Formula & System & Theory & Remark & A$_{iso}$(¹¹⁵In) [MHz] & ¹¹⁵In hyperfine coupling tensor principal component (smallest in magnitude) [MHz] & Principal value of A(¹¹⁵In) with the second-largest magnitude [MHz] & ¹¹⁵In A-tensor principal value (largest by absolute value) [MHz] \\
\hline
amorphous InGaZnO$_4$ generated with a cooling rate of 3 K/ps & In atom (neighbours O at 2.11, 2.12, 2.14, 2.19, 2.23 and 2.52 Å; nearest metal Zn at 3.21 Å; 2.56 Å from the defect) at interstitial H (charge 0; as H on metal; nearest metals Zn at 1.8 Å, Zn at 2.1 Å, In at 2.6 Å, Zn at 2.8 Å and In at 3.1 Å) & LAK on r2SCAN geometries & a learned potential made the glass; the structure isn't a minimum in HSE06; the isotropic part lacks core polarization; this form is never the stable one in HSE06 & -74.0 & -71.9 & -73.9 & -76.3 \\